crystal	system	theory	remark	peak total electron-impact ionization cross section [Å²]
gaseous SiF2(NMe2)	name: (dimethylamido)difluorosilicon	binary-encounter-Bethe (BEB) theory on G0W0 levels//ωB97X-D3(BJ)	this method missed its lab check	12.9
gaseous AlCl2(StBu)	name: (tert-butanethiolato)dichloroaluminium	binary-encounter-Bethe (BEB) theory on Hartree-Fock orbitals with an ωB97M-V threshold	this method missed its lab check	22.1